Computed values

## tetragonal perovskite TiPbO$_3$, zinc substituting for lead (Zn$_\text{Pb}$), dopant-favourable growth limit, (Δμ_Zn, Δμ_Pb) = (-2.18, -1.57) eV with respect to the elements
r2SCAN with HSE06 band edges results
remark: not checked against measurements
formation energy with Fermi level at valence band top (charge +1): 1.07 eV
formation energy with Fermi level at valence band top (charge 0): 1.21 eV
formation energy with Fermi level at valence band top (charge -2): 7.45 eV
formation energy with Fermi level in mid gap: 1.21 eV

## gas-phase dissociative ionization e⁻ + Zr(CH2Ph)Cl3 → ZrCl3⁺ + CH2Ph + 2 e⁻
ωB97M-V//ωB97X-D3(BJ) results
remark: not checked against measurements
thermochemical threshold energy at 0 K: 10.59 eV

## lutetium-doped GaN, rocksalt phase, doping level 8.33% of cation sites, zero stress, one Ga$_{44}$Lu$_4$N$_{48}$ special quasirandom structure (SQS)
r2SCAN+rVV10 results
mean Bader charge of Ga: 1.74 e
mean Bader charge of Lu: 2.00 e
mean Bader charge of N: -1.76 e

## gas-phase dissociation InHMe2⁻ → InMe2 + H⁻
ωB97M-V//ωB97X-D3(BJ) results
remark: not checked against measurements
dissociation energy at 0 K: 2.56 eV

## ionizing electron collision that splits a free BaI molecule to give I + Ba⁺ + 2e
ωB97M-V//ωB97X-D3(BJ) results
remark: not checked against measurements; the neutral has a lower form
thermochemical threshold energy at 0 K: 8.31 eV

## bare AlN(10-10), surface Al atom (bonded to 3 N, and to C of the adsorbate; 0.1 Å above the adsorbate-free surface's top heavy atom) beside intact adsorbed GaMe3, coverage 1.08 per nm²
HSE06 ΔSCF on r2SCAN+rVV10 geometries results
remark: its lab check passed, but had no case like this; partly dissociated, with a bond stretched by over 18%; its calibration, in a metal, may not carry over; at best metastable, as a reacted form is lower
core-level Al 2p3/2 binding energy (from the vacuum level of the adsorbate-free surface, calibrated to one measured line): 77.45 eV

## step AlH$_3$I* + Cu* → AlH$_2$I* + CuH* on the Al-terminated (001) facet of the θ phase of CuAl$_2$
RPBE//rev-vdW-DF2 results
remark: the surface itself rearranges
activation barrier from the separately adsorbed reactants: 0.19 eV

## zinc-blende AlP in F-43m, oxygen substituting for phosphorus (O$_\text{P}$), q = +1, O displaced from the lattice site after relaxation
r2SCAN meta-GGA results
distance from O to Al (the 3 nearest Al among the neighbors of O and of its starting site): 1.93 Å
stretching force constant between O and Al (the 3 nearest Al among the neighbors of O and of its starting site): 3.6 eV/Å²
distance from O to Al (the 4th nearest Al among the neighbors of O and of its starting site): 3.42 Å
stretching force constant between O and Al (the 4th nearest Al among the neighbors of O and of its starting site): -0.8 eV/Å²

## loss of F⁻ from YFCl$_2$ on gas-phase electron attachment to leave neutral YCl$_2$
CCSD(T)//ωB97X-D3(BJ) results
remark: not checked against measurements
thermochemical threshold energy at 0 K: 3.49 eV

## non-crystalline InGaZnO$_4$ formed by cooling at 3 kelvin per picosecond, In atom (neighbours O at 2.09, 2.10, 2.19, 2.20 and 2.22 Å; nearest metal Zn at 3.25 Å; 3.51 Å from the defect) at an O vacancy (charge +1; the missing O was bonded to 3 Ga; nearest metals Ga at 1.8 Å, Ga at 2.0 Å, Ga at 2.4 Å, Ga at 2.8 Å and Zn at 3.4 Å)
HSE06 on r2SCAN geometries results
remark: not checked against measurements; a learned potential made the glass; this method's Ga and In couplings were 30 to 70% too small in two measured radicals; the isotropic part lacks core polarization; this form is never the stable one in HSE06
isotropic ¹¹⁵In hyperfine coupling: -27.2 MHz
principal ¹¹⁵In hyperfine value (smallest in size): -26.7 MHz
principal ¹¹⁵In hyperfine value (middle in size): -27.1 MHz
principal ¹¹⁵In hyperfine value (largest in size): -27.9 MHz

## excess nitrogen atom in a-Ta$_{36}$Si$_{14}$N$_{50}$, ensemble average over cells, no zero-point contribution
r2SCAN meta-GGA results
remark: not checked against measurements; the glass itself settled at a site, which makes this unsure; a saddle's energy may be too low, if the glass itself settled; a cell of the glass isn't fully settled; exchange with the host's own atoms wasn't searched, and may be easier; for H in metallic glasses such barriers are mostly above the measured ones; a learned potential made the glass
activation energy of diffusion: 2.86 eV

## the gas-phase ligand exchange Rh(CH2CHCH2)(CO)2 + Al(CH3)3 → Rh(CH3)(CO)2 + Al(CH2CHCH2)(CH3)2
transition-state theory with Eckart tunneling on ωB97M-V//ωB97X-D3(BJ) results
remark: not checked against measurements; in ωB97M-V at 300 °C it's limited by the products' separation, so only an upper bound
log10 of the reaction probability per collision (100 °C, high-pressure limit): -19.9
log10 of the reaction probability per collision (200 °C, high-pressure limit): -15.4
log10 of the reaction probability per collision (300 °C, high-pressure limit): -12.4
log10 of the reaction probability per collision (400 °C, high-pressure limit): -10.4

## an isolated pair of neutral Co and Rb atoms, lowest electronic state found, spin-unrestricted
scalar-relativistic r2SCAN results
net number of unpaired spins (2.2 Å apart): 2
net number of unpaired spins (2.4 Å apart): 2

## gaseous BCl2(NEtMe), name: dichloro(ethylmethylamino)borane
CCSD(T)//ωB97X-D3(BJ) results
vertical ionization energy: 9.57 eV

## N_O in amorphous In-Ga-Zn-O (In:Ga:Zn = 2:3:1), at the oxygen site bound to gallium at 1.87 and 2.04 Å and to indium at 2.26 and 2.41 Å prior to defect formation
HISS results
remark: a learned potential made the glass; not checked against measurements, and a related check on crystals missed; one site in one model; may include the glass's own relaxation
transition level below conduction band (+1/-1): 1.72 eV
transition level above valence band (+1/-1): 1.90 eV

## gaseous Mo(CO)2⁻, doublet, anion of: dicarbonylmolybdenum
PBE0-D3(BJ)//ωB97X-D3(BJ) results
electronic energy of the quartet relative to the doublet: 0.20 eV

## p-OSG (SiCOH) with 2 CH3 per 3 Si (cell composition Si$_{27}$C$_{18}$O$_{45}$H$_{54}$), reaction Si-O + H2O → Si-OH + H-O of one molecule with one Si-O bond, a single typical 1.63 Å bond between the attacked Si (bound to 3 O, 1 C) and the leaving O (bound to 2 Si, bond angle 133°)
r2SCAN+rVV10 results
remark: this method missed its lab check on reaction energies; the glass is a bond-switching model
reaction energy (from the free gas and the empty glass, negative if favourable): -0.04 eV

## hydroxylated m-HfO$_2$(-111) surface (OH coverage: 2.3 nm⁻² terminal, 2.3 nm⁻² bridging), band of the O-H stretch of OH bonded to Hf (one mode per cell) at the reacting site before the step OH* + CF3COOH → O2CCF3* + H2O, simulation cell of 1.3 nm²
rev-vdW-DF2 results
mean length of the stretching bonds: 0.972 Å

## gaseous FeS2⁻, anion of: iron disulfide
ωB97M-V//ωB97X-D3(BJ) results
ground-state spin multiplicity: 6

## W$_5$Si$_3$ in I4/mcm, stoichiometric compound
RPBE + transition-state theory with r2SCAN vibrations results
remark: the same calculation in r2SCAN missed its lab check on diffusion in compounds; leaves out a mechanism that could be faster; a lower path may exist
Arrhenius activation energy at 300 °C of the net-transport (not tracer) diffusivity of whole formula units (along c): 3.08 eV
log10 of the net-transport (not tracer) diffusivity of whole formula units in cm²/s at 100 °C (along c): -42.5
log10 of the net-transport (not tracer) diffusivity of whole formula units in cm²/s at 300 °C (along c): -28.0
log10 of the net-transport (not tracer) diffusivity of whole formula units in cm²/s at 400 °C (along c): -24.0

## free-standing (010) slab of nonpolar orthorhombic (Pbcn) ZrO$_2$ with 4 cation layers, indexing cell: 5.0 × 5.6 × 5.2 Å, adsorbates: none
one-shot HSE06 on r2SCAN+rVV10 orbitals and geometries results
remark: not checked against measurements; the Pbcn crystal isn't quite a minimum; it may have no barrier to the lower form; only metastable; the k-mesh can miss a band edge
ionisation energy (mean of both faces): 5.38 eV
electron affinity (mean of both faces): 1.21 eV
calculated band gap (counting any surface states): 4.2 eV

## gas-phase reaction Sn(NEt2)4 + NH3 → Sn(NH2)(NEt2)3 + HNEt2
transition-state theory on ωB97M-V//PBE0-D3(BJ) results
remark: not checked against measurements; the barrier from the reactants' complex may be much higher
log10 of the rate per molecule in s⁻¹ under 100 Pa of the co-reactant (200 °C): -3.3
log10 of the rate per molecule in s⁻¹ under 100 Pa of the co-reactant (300 °C): -2.4
log10 of the rate per molecule in s⁻¹ under 100 Pa of the co-reactant (400 °C): -1.8

## Cd–W pair (neutral atoms, isolated), spin-polarized (unrestricted), lowest state found
scalar-relativistic r2SCAN results
remark: spin-contaminated, so the true ground state's may differ
net number of unpaired spins (0.4 Å apart): 2

## the gas-phase reaction PH2(NEtMe) → PH + HNEtMe
CCSD(T)//PBE0-D3(BJ) results
remark: not checked against measurements
reaction enthalpy at 298 K: 199.9 kJ/mol